DFT results

rutile SnO₂ (No. 136), substitutional cobalt on the tin site (Co_Sn), charge 0, spin 1/2, about D2h symmetry, nucleus: Sn with 6 O at 2.06 to 2.07 Å, 5.85 Å from the atom with the most spin, mean of 4 alike | DD-PBE0 on HSE06 geometries (remark: the isotropic part lacks core polarization) | a_iso(¹¹⁹Sn): -3.25 MHz | ¹¹⁹Sn dipolar hyperfine coupling T (A∥ = a_iso + 2T): -0.10 MHz